We ran r2SCAN on Y6Bi17CrO36 [P1] and found that its K0 is 52 GPa.

We ran r2SCAN on LaAuS₂ [Pnnm, no. 58] and found that its V/N is 26 Å3/atom.

We ran r2SCAN+rVV10 on NaMo₃Te₃ (101̄0) [P6₃/m, no. 176] and found that its E_surf is 0.3 J m-2.

We ran r2SCAN on Ba₄B₁₁O₂₀F (100) [Cmc2₁, no. 36] and found that its E_surf is 0.6 J m-2.